## Rh (rhodium metal) [No. 225], ledge along [010] on the (100)-oriented surface, unreconstructed, one layer high, from the vicinal (401) surface with terraces 7.5 Å wide
LDA on rescaled PBEsol geometries results
remark: the same calculation in r2SCAN+rVV10 missed its lab check
step formation energy per period: 496 meV
step formation energy per length: 132.2 meV/Å